First-principles data

TiNb2WCo2 (space group I4mm) was studied in HISS, where its density of states within about 0.4 eV of the Fermi level equals 0.593 states/eV per atom.
Within PBEsol, ordered Cs₂Rb₂Zn₀.₅Hg₀.₅Bi₂ (space group C2/m, no. 12) (P = 1 GPa) is found to have a volume of 48.0 Å³ per atom.
Within MACE-MPA-0 (machine-learned potential), Ir3Pt2Al5 (space group P4/mmm) (+2% biaxial strain in the (001) plane, other dimensions held) is found to have an energy relative to the unstrained cell of 16.41 meV/atom and a mean in-plane stress, positive in tension of 8.746 GPa.
ordered CoGa₀.₈Al₀.₂ (space group P4/mmm, no. 123) (-1.5% [110] uniaxial strain) was studied in HSE12s+SOC, where its computed band gap equals 0.00 eV.
pyrite-type SiN₂ (+2.4% strain along the [001] axis, no transverse cell relaxation) was studied in GFN1-xTB (tight binding), where its computed band gap equals 6.84 eV.
Within r2SCAN, TiPtAu (space group I4mm) is found to have a density of states within about 0.2 eV of the Fermi level of 0.430 states/eV per atom and a mean Fermi velocity of 4.395 10⁵ m/s.
CeIrSn₃ (space group I4mm, no. 107) (in the unit cell of CeIrGe₃) was studied in PBEsol, where its net magnetic moment equals 0.10 μB per atom.
perovskite-type Mn4C (space group Pm-3m) was studied in r2SCAN (remark: doubtful), where its formation energy equals 0.07 eV per atom.